1. Cu3ScAl2Se6 in C2: GAM electron effective mass 0.86 m_e